DFT results

| Formula | Space group | System | Method | Substitutional energy [eV] |
|---|---|---|---|---|
| famatinite Cu3SbS4 | I-42m | Pd atom occupying a Sb lattice site, 1-in-4 replacement | PET-MAD-S 1.6 (machine-learned potential) | 0.6 |